First-principles data

Compound, Space group, Functional, Mean atomic volume [Å³ per atom]
TiNb2Al, P42/mmc, HSE06, 17.0